Zr2Ti2Cr3N7 (R3m), S dopant on a N site (site 4 of 7), with 14.3% sulfur by LDA => density of states within about 0.4 eV of the Fermi level 0.523 states/eV per atom, spin polarisation near the Fermi level 13.27 %, net spin moment of the cell 5.515 μB, largest spin moment on one atom 2.164 μB
Mn3Co8Si5 (Pm-3m) by PBEsol (remark: doubtful: the average over energy may be far from the value at the Fermi level itself, and can even change the other way) => density of states within about 0.4 eV of the Fermi level 0.416 states/eV per atom, spin polarisation near the Fermi level 14.85 %